First-principles data

When CoSi2 on Si, type B, 1/3 P in plane 1, doped to 3 × 10²⁰ cm⁻³ is calculated with our DFT code (PBE), the work per unit area to separate the interface into two free surfaces is 2.24 J/m², the penetration of EF into the bands of the slab is 0.00 eV, the decimal logarithm of the specific contact resistivity ρc on the n-doped semiconductor is -9.27 Ω cm² and the log10 of the p-type contact resistance-area product is -8.69 Ω cm².
When interstitial H in SrTbAl4 (R-3m) is calculated with DFT-r2SCAN (remark: 4f moments left out), the H binding energy (one added atom) is 0.01 eV, the effective volume of one added hydrogen atom is 3.3 Å^3 and the ΔM_tot of the cell on adding one H atom is 0.00 μ_B.
We ran our DFT code (PBE, 216 sites) on ClV⁺ in 3C-SiC with side Sn and back Sn at (−2, +2, −2)% strain and found that its longitudinal zero-field splitting is 946.8 MHz, its transverse anisotropy parameter E is 21.4 MHz, its isotropic hyperfine coupling of ¹³C at C1 is 103 MHz and its dipolar coupling constant b for ¹³C on site C1 is 18.4 MHz.
We ran DFT-r2SCAN on Sc2Au (Pnma) and found that its net spin moment is 0.0 μ_B/atom.
When the (311) surface of LaMg3 (Fm-3m) is calculated with r²SCAN+rVV10, the work function is 3.2 eV.
When beryllium-doped GaAs with a dopant concentration of 10^19.91 cm⁻³, grown at 520 °C and anion share 0.6 is calculated with our DFT code (r²SCAN), the log10 of the free hole concentration p in cm⁻³ is 19.91, the acceptor ionization energy is 0.0202 eV, the log10 of the compensating charge density in cm⁻³ is 12.54 and the chemical potential excess over saturation is -0.201 eV.
When CuI, doped with 10^16 cm⁻³ Zn, grown at 350 °C with anion share 0.69 is calculated with VASP (PBEsol with hybrid band edges), the log10 of the free hole concentration p in cm⁻³ is 19.05 and the acceptor ionization energy is 0.150 eV.
We ran DFT-r2SCAN on ThScGe (No. 139) and found that its cell volume per atom is 25 A^3/atom.